First-principles data

1. Sc2O3 glass, one H2O molecule, static structure, most stable location in one simulation box, center-to-nearest-atom distance in undisturbed glass: 1.94 Å, shortest contact: H···O 1.34 Å: r²SCAN+rVV10 (remark: a learned potential made the glass; for the intact gas, which may also react with the glass) net charge of the molecule from Bader analysis -0.06 e, internuclear distance of the longest bond in the molecule 1.071 Å, maximum displacement d_max of any glass atom 0.47 Å, strain energy E_strain of the host glass 0.78 eV
2. two-atom system of uncharged He and Cl in free space, pair energy minus the sum of the isolated-atom energies, lowest state found: scalar-relativistic PBE0 (remark: not checked against measurements) interaction energy at a separation of 0.05 Å 7008.6 eV, interaction energy at a separation of 0.07 Å 4487.8 eV, interaction energy at a separation of 0.1 Å 2682.6 eV, interaction energy at a separation of 0.125 Å 1892.6 eV, interaction energy at a separation of 0.15 Å 1402.7 eV, interaction energy at a separation of 0.2 Å 858.1 eV
3. TMS-functionalized α-cristobalite SiO2(101) with 2.4 O-TMS and 2.4 OH per nm², C atom (in a molecule with no bond to the surface; bonded to H, N and C; one of 2 alike) of intact adsorbed pyridine, adsorbate coverage of 0.61 per nm²: r²SCAN on r²SCAN+rVV10 geometries (remark: one of several forms of this termination) ground-state Bader charge of C 0.60 e, C Bader charge (core-hole state, incl. hole charge) -0.70 e, Bader electron gain ΔN of the adsorbate in response to core ionization (overestimates the transferred charge) 0.09, initial-state C 1s CLS range over like atoms (max − min) 0.18 eV
4. gaseous SnCl4(NMe3), name: tetrachloro(trimethylamine)tin: binary-encounter-Bethe (BEB) theory on Hartree-Fock orbitals with an ωB97M-V threshold (remark: not checked against measurements) total electron-impact ionization cross section Q_ion(100 eV) 24.4 Å², total electron-impact ionization cross section Q_ion(200 eV) 19.0 Å², total electron-impact ionization cross section Q_ion(500 eV) 11.0 Å², total electron-impact ionization cross section Q_ion(1000 eV) 6.63 Å²
5. a-InGaZnO4 model prepared by cooling at 3 K/ps, In atom (bonded to 6 O; to 5 O without the defect; 2.70 Å from the defect) at interstitial H (charge +1; as a hydroxyl; nearest metals Zn at 2.4 Å, In at 2.6 Å, In at 2.7 Å, Zn at 2.9 Å and Zn at 3.0 Å): HSE06 on r²SCAN geometries (remark: such values missed their lab check, which had only other elements; a learned potential made the glass; the sign means little, as η is near 1) QCC C_Q for In-115 -138 MHz
6. the gas-phase reaction SeHPh → SeH + Ph: a collision-limit estimate on CCSD(T)//PBE0-D3(BJ) (remark: not checked against measurements) maximum possible log10 k∞ at 200 °C, k∞ in s⁻¹ -17.0, maximum possible log10 k∞ at 300 °C, k∞ in s⁻¹ -11.0, maximum possible log10 k∞ at 400 °C, k∞ in s⁻¹ -6.8
7. zinc-blende GaAs in F-43m, N on As's site next to interstitial H, charge +1, atom: As with 4 Ga at 2.38 to 2.49 Å, 3.6 Å from the defect: PBEsol ΔSCF on r²SCAN geometries (remark: such values missed their lab check; one k-point can split like atoms by about 0.3 eV) As 3d XPS chemical shift relative to the defect-free host 0.36 eV
8. hydrogenated a-SiC containing 42 atom % H (Si40C44H60 supercell), one Ne atom, bottleneck site of one supercell, within a ring formed by 12 Si and 12 C atoms, centred 1.52 Å from the closest atom of the undistorted network, shortest contact Ne···H = 1.95 Å: rev-vdW-DF2 on r²SCAN+rVV10 geometries (remark: not checked against measurements; the glass is a bond-switching model) permeation energy barrier ΔE_perm (top of the easiest pathway through the glass, with the free gas as zero) 1.15 eV, diffusion activation energy ED (maximum along the most favourable pathway through the glass, measured from the most stable site) 1.08 eV
9. ReOF2 → ReOF + F (gas phase): ωB97M-V//ωB97X-D3(BJ) (remark: not checked against measurements) D_0 5.45 eV
10. acetone adsorbed on bare α-Al2O3(0001), coverage 0.73 per nm², intact: ωB97M-V//r²SCAN+rVV10 adsorption energy E_ads (negative = exothermic) -1.72 eV
11. bare RuAl(110) surface, surface Ru atom (bonded to 6 Al and 4 Ru, and to N of the adsorbate; 0.3 Å above the adsorbate-free surface's top heavy atom; one of 2 alike) beside intact adsorbed Ti(NMe2)4, adsorbate coverage of 1.00 per nm²: PBEsol ΔSCF on r²SCAN+rVV10 geometries (remark: its lab check passed, but had no case like this) Ru 3d5/2 CLS relative to the substrate component 0.32 eV
12. bond scission of adsorbed CHNH2 that gives NH2* and CH* on the Si-terminated (111) surface of NiSi2: optB88-vdW//rev-vdW-DF2 (remark: the same calculation in rev-vdW-DF2 missed its lab check) intrinsic activation energy of the surface step, from the adsorbed reactant 1.09 eV
13. loss of one I atom from adsorbed AlH3I to the surface, forming AlH3* and I*, on Al-terminated Al3Ta(110): optB88-vdW//rev-vdW-DF2 (remark: this method puts whole depositions too far uphill) reaction energy with each species adsorbed separately -0.15 eV
14. layered hexagonal GaN doped with 8.33 cat% Lu, held flat, lattice-matched in plane to wurtzite (0001), biaxially strained by +3%, one SQS supercell (Ga44Lu4N48): HSE06 on r²SCAN+rVV10 geometries (remark: not checked against measurements) relative energy with respect to the wurtzite film 386.2 meV per formula unit
15. decomposition IrH(PF3)3* → Ir(PF3)3* + H* over Si-terminated IrSi(011), indexed with b < a < c: optB88-vdW//rev-vdW-DF2 (remark: this method puts whole depositions too far uphill) reaction energy with each species adsorbed separately -0.32 eV
16. pristine monoclinic ZrO2(-111) slab after swapping 0.8 O atoms per nm² for 2 F atoms each, 1.33 nm² supercell: r²SCAN+rVV10 vacuum potential energy step change from the unmodified surface, relative to the deep-slab potential 0.07 eV
17. gas-phase protolysis Rh(C2H4)2Cp + HI → Rh(C2H4)2I + CpH: ωB97X-D3(BJ) activation entropy ΔS‡ at 298 K and 1 bar for the singlet pathway from isolated reactants -153.8 J/(mol K), ZPE correction to the singlet barrier height measured from the isolated reactants 2.3 kJ/mol
18. tetragonal (P42/nmc) Hf0.5Zr0.5O2 with Y on 12.5% of the cation sites and Nb on 12.5% of the cation sites, stress-free, one quasi-random Hf12Zr12Y4Nb4O64 cell: LDA (remark: the same calculation in r2SCAN+rVV10 missed its lab check) ΔE vs. Pca2_1 -10.7 meV per formula unit
19. rhodium aluminide (RhAl) in Pm-3m, O in an interstitial position (O_i), lowest-energy site, O coordinated by 2 Al, relative to gas-phase O2: RPBE on rescaled r²SCAN geometries (remark: not checked against measurements) heat of solution without zero-point correction 0.53 eV, impurity solution energy after r2SCAN zero-point correction 0.56 eV
20. clean GaP (110), reaction Mg (adatom) + Ga (top layer) → Mg (top layer) + Ga (adatom) (an adatom's exchange into the top layer), 1.25 nm² supercell: rev-vdW-DF2//r²SCAN+rVV10 (remark: not checked against measurements) ΔrE 0.21 eV, ΔEr (product at best site found) -0.36 eV
21. 4H-silicon carbide, vacancy-B pair (V_C–B_Si), 4H polytype, charge 0, spin 1/2, on the hexagonal site of C and the quasi-cubic site of Si, about Cs symmetry, nucleus: Si with 3 C at 1.88 to 1.93 Å, 3.11 Å from the atom with the most spin, mean of 2 alike: HSE06 (remark: the isotropic part lacks core polarization) ²⁹Si HFC Axx (principal value of smallest magnitude) -43.4 MHz, intermediate-magnitude principal value of the ²⁹Si hyperfine tensor -46.8 MHz, largest-magnitude principal value of the ²⁹Si hyperfine tensor -72.5 MHz
22. solid In2(C7H17N2O)2(Me)4 (C7H17N2O has SMILES CN(C)CC([O-])CN(C)C), molecular crystal, space group P-1, 1 formula unit per primitive cell, an ordered model of a disordered crystal: PBE0-D4//rev-vdW-DF2 (remark: the same calculation in rev-vdW-DF2 missed its lab check on differences between like compounds; melting and decomposition are ignored; this method overstates metal-organics' vapor pressures, on average over tenfold; a very soft mode may overstate the entropy and pressure) log10 vapour pressure (Pa) at 25 °C -2.8, log10 vapour pressure (Pa) at 150 °C 3.1, log10 vapour pressure (Pa) at 200 °C 4.6, log10 vapour pressure (Pa) at 250 °C 5.8, sublimation temperature at 1 Torr vapor pressure 394 K
23. gas-phase reaction e + GeBrI → GeBr + I⁺ + 2e: CCSD(T)//ωB97X-D3(BJ) (remark: not checked against measurements) thermochemical reaction threshold ΔE(0 K) 12.91 eV
24. nickel monoaluminide (NiAl) in Pm-3m, under negative hydrostatic pressure: r2SCAN E_strain at 0.8% mean linear strain 3.6 meV/atom, E_strain at 2% mean linear strain 21.9 meV/atom, E_strain at 4% mean linear strain 81.7 meV/atom, E_strain at 6% mean linear strain 172.6 meV/atom, E_strain at 8% mean linear strain 288.6 meV/atom